Simulation summary

According to DFT-r2SCAN, the Li-Ni-Ga compound Li<sub>2</sub>Ni<sub>2</sub>Ga<sub>3</sub> (R3m) has a total magnetic moment per atom of 0.00 μ_B/atom.
According to r²SCAN+rVV10, InSn<sub>2</sub>Te<sub>2</sub>Br (P2<sub>1</sub>/m) has a ρ<sub>calc</sub> of 6.04 g/cm3, an energy relative to competing phases of 36 meV per atom and a cohesive energy E<sub>c</sub> of 3.09 eV atom⁻¹.
According to r²SCAN+U+rVV10, GeV<sub>2</sub>F<sub>12</sub> (R-3) has an interlayer sliding barrier of 1.39 meV/Å^2.
According to r²SCAN, of the electrons alone, at long wavelengths, the beryllium aluminum oxide BeAl<sub>2</sub>O<sub>4</sub> (Pnma) has a refr. index of 1.729 and a n<sub>max</sub> − n<sub>min</sub> of 0.007. Experiment gives BeAl2O4 (Pnma) a refractive index of 1.748 (chrysoberyl, natural mineral) and a size of the birefringence of 0.009 (chrysoberyl, single crystal, approximate).
At the DFT-HSE06 level, BeGa<sub>2</sub>SiN<sub>4</sub> (I-4) shows a theoretical energy band gap of 4.70 eV.
At the DFT-PBEsol level, Mo<sub>4</sub>AgB<sub>4</sub>Sb (I-42m) shows a formation energy per atom of -0.38 eV atom⁻¹.
At the derived from HSE06, and from the study of self-trapping (r²SCAN+rVV10, with the carrier's self-interaction removed), with any spin-orbit correction level, NaAgAl<sub>2</sub>(CO<sub>3</sub>)<sub>2</sub>(OH)<sub>4</sub> (C2/m) shows a theoretical bandgap with any SOC correction, minus the depth of the hole polaron level of 2.95 eV.
At the DFT-r2SCAN level, Hf12GaC9Bi6 (P-31m) shows a K<sub>0</sub> of 76 GPa.
According to DFT-r2SCAN, the (111) face of iron aluminum carbide Fe<sub>6</sub>Al<sub>2</sub>C (Fm-3m) has a surface energy of 2.01 J m-2.
At the RPBE level, the (10-10) surface of LiNi5Sn3 (P6322) shows an oxygen adsorption energy calculated with the RPBE functional of 0.49 eV, a RPBE adsorption energy of CO of -1.24 eV and an E<sub>ads</sub>(O) − E<sub>ads</sub>(CO) (RPBE) of 1.72 eV.
At the DFT-r2SCAN level, Ba<sub>3</sub>Y<sub>2</sub>Ag<sub>2</sub>O<sub>5</sub>Te<sub>2</sub> (Cmc2<sub>1</sub>) shows a total magnetic moment per atom of 0.00 μ_B/atom.
According to r²SCAN+rVV10, the (20-1) face of nickel telluride NiTe<sub>3</sub> (C2/m) (spin-restricted) has a surface energy of 0.34 J m-2.